Q: What does HSE06 give for CuAu2AsTe4 (No. 121)?
A: The lowest optical-branch frequency at the BZ center (negative for an imaginary mode) is 31.16 cm^-1.